trigonal Pb<sub>3</sub>SeTe<sub>2</sub> [#164] | r2SCAN+rVV10 | heat of formation -0.6 eV per atom
Fe5CoRh2 [I4/mmm], -2.25% biaxial strain in the (001) plane | CHGNet 0.3.0 (machine-learned potential) | average volume per atom 13 Å^3/atom
cubic Kr [#225] | MACE-MPA-0+D3(BJ) (machine-learned potential) | average volume per atom 49 Å^3/atom
CsIrF6 [R-3m], -0.75% uniaxial strain along [0001] | DFT (PBEsol) | average volume per atom 18 Å^3/atom
IrNi4 [I4/mmm] | SevenNet-l3i5 (machine-learned potential) | heat of formation 0.1 eV per atom
full-Heusler ZrCo<sub>2</sub>Ga, biaxial ε<sub>∥</sub> = +1%, (001) plane | DFT-LDA | orbital moment m<sub>orb</sub> of the most strongly magnetic element 0.017 μB | energy relative to the unstrained structure 1.833 meV per atom | ⟨σ<sub>∥</sub>⟩ (tension positive) 1.992 GPa
rhombohedral Sc<sub>2</sub>MnTiO<sub>6</sub> [#146] | HSE06 hybrid DFT | highest spin moment of any atom 4.530 μB
tetragonal Hf<sub>3</sub>Mn<sub>3</sub>Ru<sub>4</sub>Ir<sub>2</sub> [#123] | r2SCAN-L (remark: doubtful: it includes the strain energy of another functional's geometry) | heat of formation -0.5 eV per atom